First-principles data

At the rev-vdW-DF2 level, the band of the wag of CH2 bonded to two C (mixed with the C-C stretch of CH bonded to two C and Ru; bend of CH bonded to two C and Ru; one mode per cell) at the reacting site before the step O-Ru(EtCp)* + N2H4 → O-Ru(NHNH2)* + EtCpH (earlier: Ru(EtCp)(dmpd) binds at O-H and loses dmpd as Hdmpd; dmpd = 2,4-dimethylpentadienyl) on Q³ α-cristobalite SiO₂(101) surface (4.9 SiOH nm⁻²) (1.6 nm² supercell) (remark: not checked against measurements) shows an infrared intensity per cell for polarization perpendicular to the surface of 0.2 km/mol.